{"compound": "amorphous 4:1:1 indium-gallium-zinc oxide", "system": "O atom (bonded to 2 In, 1 Ga and 1 Zn; to 1 In, 1 Ga and 1 Zn without the defect; 3.27 Å from the defect) at interstitial H (charge -1; as a hydroxyl; nearest metals Zn at 2.5 Å, In at 2.8 Å, In at 2.8 Å, Ga at 3.0 Å and Ga at 3.1 Å)", "method": "r²SCAN", "remark": "such values missed their lab check; a learned potential made the glass; it may ionize in a larger cell; metals trap two of the electrons, and in HSE06 such forms are almost never as stable as charge +1", "C_Q(¹⁷O) [MHz]": -3.94, "electric field gradient asymmetry parameter": 0.04}
{"compound": "low-density a-InGaZnO4 (ρ = 5.24 g/cm³)", "system": "O atom (bonded to 2 In and 1 Zn; 2.28 Å from the defect) at interstitial H (charge +1; as a hydroxyl; nearest metals In at 2.6 Å, In at 2.7 Å, In at 2.7 Å, Zn at 2.7 Å and Zn at 3.6 Å)", "method": "HSE06 on r²SCAN geometries", "remark": "such values missed their lab check; a learned potential made the glass", "C_Q(¹⁷O) [MHz]": 3.33}
{"compound": "In-Zn-O in the amorphous phase (In:Zn at. ratio 1:3)", "system": "O atom (bonded to 4 Zn at 1.89 to 2.02 Å), defect-free quenched configuration #3", "method": "HSE06 on r²SCAN geometries", "remark": "such values missed their lab check; a learned potential made the glass", "C_Q(¹⁷O) [MHz]": 2.01}
{"compound": "amorphous In-Ga-Zn oxide (In:Ga:Zn = 1:3:2)", "system": "O atom (bonded to 3 Ga; to 1 In and 2 Ga without the defect; 3.38 Å from the defect) at interstitial H (charge -1; as a hydroxyl; nearest metals Zn at 2.4 Å, In at 2.7 Å, In at 2.8 Å, Ga at 2.8 Å and Ga at 3.0 Å)", "method": "r²SCAN", "remark": "such values missed their lab check; a learned potential made the glass; it may ionize in a larger cell; metals trap two of the electrons, and in HSE06 such forms are almost never as stable as charge +1", "C_Q(¹⁷O) [MHz]": 4.20, "electric field gradient asymmetry parameter": 0.33}